Crystal	Symmetry	Case	Method	Calculated energy gap [eV]
Ra2TlTaO6	Fm-3m	(110) surface, 9.0 Å film	HSE06	1.75